When hexagonal B1 Ba3 O3 P1(10-10) in P6₃/mmc, No. 194 (2 O termination above Ba₂B, from the bulk band edges) is calculated with HSE06 hybrid DFT, the E_vac − E_CBM is 0.34 eV. We ran r2SCAN meta-GGA on the (111) surface of B2 MnZn in Pm-3m (ending in Mn over Zn and, on the other side, ending in Zn over Mn) and found that its γ_avg is 1.76 J m-2 and its azimuthally averaged mean surface stress (tensile > 0) is 0.6 N/m. We ran r²SCAN with HSE06 band edges on substitutional antimony on the tin site (Sb_{Sn}) in antifluorite dimagnesium stannide and found that its donor level (+/0) above Ev is 0.19 eV and its donor level (+/0) below Ec is 0.01 eV. When antisite titanium on the magnesium sublattice (Ti_{Mg}) in normal spinel dimagnesium titanate is calculated with r²SCAN with HSE06 band edges (remark: further charges may be stable), the zero-phonon line (ZPL) for hole capture at q = +1 is 3.58 eV, the relaxation energy for hole capture in charge state +1 is 0.87 eV, the average phonon energy ⟨ħω⟩ for hole trapping at a defect of charge +1 is 88 meV, the lower limit of the Huang-Rhys parameter for hole capture at q = +1 is 9.9, the classical hole capture barrier from the configuration coordinate diagram (initial charge +1) is 2.10 eV and the peak photon energy emitted if hole capture by the +1 charge state is radiative is 2.70 eV. We ran HSE06 hybrid DFT on substitutional lanthanum on the hafnium site paired with a hydrogen interstitial defect (La_{Hf}–Hᵢ) in monoclinic hafnium dioxide in P2₁/c, No. 14 (remark: the host may rearrange around La_Hf–H_i(+2)) and found that its spin magnetic moment in the +2 charge state is 2 Bohr magnetons. We ran r2SCAN meta-GGA on monoclinic Cu6 S8 Se4 Sn3 Zn3(20-1) in Cm, No. 8 (Zn₃Sn₃S₆ termination above Cu₆Se₄S₂, from the bulk band edges) and found that its ionization potential is 5.23 eV. We ran HSE06 hybrid DFT on substitutional chromium on the magnesium site (Cr_{Mg}) in orthorhombic Cd2 Mg1 S1 Se2 in Cmc2₁, No. 36 and found that its donor level (+/0) above Ev is 0.86 eV and its donor level (+/0) below Ec is 1.61 eV. We ran r2SCAN meta-GGA on the (010) surface of Ca8In3 in P-1 (ending in Ca over Ca2In) and found that its work function is 2.74 eV. When a neutral dysprosium vacancy (V_{Dy}) in cubic Dy4 Ga12 Pd1 in Im-3m, No. 229 (under dysprosium-rich conditions) is calculated with r2SCAN meta-GGA, the ΔEf without atomic relaxation is 3.67 eV and the change in total magnetic moment excluding 4f moments is 0.0 Bohr magnetons. When the (100) surface of CoNb2O6 in Pbcn (ending in half a plane of Co over O, from the bulk band edges) is calculated with HSE06 hybrid DFT, the E_vac − E_CBM is 2.19 eV. When substitutional iron on the lutetium site (Fe_{Lu}) in rhombohedral Lu1 Te2 Tl1 in R-3m, No. 166 (defect formation energy minimized over growth conditions) is calculated with r²SCAN+rVV10 with HSE06 band edges (remark: further charges may be stable), the E_form (EF at midgap) is -0.03 eV. We ran r2SCAN meta-GGA on the (10-11) surface of Pt3In2 in P63/mmc (ending in PtIn over Pt3In2) and found that its average surface stress (fxx + fyy)/2 (positive in tension) is 0.9 N/m.